First-principles data

Sc₆CsSe₈ in P2/m, #10; DFT-r2SCAN; theoretical density: 4.34 g/cc; decomposition energy (negative if stable): 20 meV atom⁻¹; atomisation energy per atom: 4.90 eV/atom; density of states at the Fermi level: 0.32 per eV per atom
TiSmO₂N in Pc, #7; DFT-r2SCAN; theoretical density: 6.86 g/cc
VZnBiSrO₆ in Pnma, #62; DFT-r2SCAN; theoretical density: 5.64 g/cc; decomposition energy (negative if stable): 38 meV atom⁻¹; atomisation energy per atom: 5.04 eV/atom
NbPt3 in I4/mmm; DFT-r2SCAN; theoretical density: 18.01 g/cc; atomisation energy per atom: 6.58 eV/atom; density of states at the Fermi level: 0.487 per eV per atom
Ge15P8Te3Br in Pm-3n; r2SCAN+rVV10; theoretical density: 5.37 g/cc; atomisation energy per atom: 3.67 eV/atom; density of states at the Fermi level: 0.344 per eV per atom
TlCoO₄H₂ in Cm, #8; r2SCAN+rVV10; theoretical density: 6.98 g/cc; decomposition energy (negative if stable): 94 meV atom⁻¹; atomisation energy per atom: 3.95 eV/atom
Mg3HgS2Cl4 in C2/m; DFT-r2SCAN; theoretical density: 3.11 g/cc; decomposition energy (negative if stable): 16 meV atom⁻¹; atomisation energy per atom: 3.34 eV/atom
Be₇ZnCu₁₅TlGe₈Te₃₂ in P1, #1; HSEsol; theoretical density: 6.01 g/cc; decomposition energy (negative if stable): 33 meV atom⁻¹